First-principles data

| crystal | system | method | remark | result |
|---|---|---|---|---|
| c-BN | nitrogen vacancy adjacent to a silicon dopant on a boron site, charge -1, spin 1/2, about C1 symmetry, nucleus: N with 3 B at 1.54 to 1.56 Å and 1 Si at 1.89 Å, 4.03 Å from the atom with the most spin | r²SCAN on HSE06 geometries | in a test radical the isotropic part was over 25% off the all-electron value | isotropic ¹⁴N hyperfine coupling a 16.2 MHz; axial ¹⁴N hyperfine coupling b (A∥ = a + 2b) 2.26 MHz |
| AlN | yttrium dopant on an aluminum site adjacent to a lithium dopant on an aluminum site, charge -1, spin 1/2, about Cs symmetry, nucleus: N with 4 Al at 1.89 to 1.91 Å, 2.95 Å from the atom with the most spin, mean of 2 alike | DD-PBE0 on HSE06 geometries | - | isotropic ¹⁴N hyperfine coupling a 2.86 MHz; axial ¹⁴N hyperfine coupling b (A∥ = a + 2b) 1.74 MHz; quadrupole coupling eQVzz/h of ¹⁴N -0.16 MHz; net spin on the atom (in its Voronoi cell) 0.029 electrons |